compound & symmetry & system & functional & largest shift of a host atom [Å] \\
\hline
WO₃ (tungstia) & Pm3̄m & Wᵢ× center, 32-atom cell & PBEsol & 0.134 \\
Zr₃Ag & Pm3̄m & Oᵢ× center, 32-atom cell & r2SCAN & 0.094 \\
Hf₃ZrO₈ & I4̄2m & Liᵢ× center, 24-atom cell & PBEsol & 0.228 \\
In₂GaN₃ & P3m1 & Hᵢ× center, 36-atom cell & LDA & 0.521 \\
Ge5SiN8 & Pm & neutral O interstitial, 28-atom cell & PBE & 0.516 \\
B2PSb & P3m1 & neutral P interstitial, 36-atom cell & PBE & 0.623 \\
InGaAl₄As₆ & P2 & Inᵢ× center, 24-atom cell & r2SCAN & 2.418 \\
SrAl2Si2 & P-3m1 & neutral Al interstitial, 30-atom cell & r2SCAN & 0.141 \\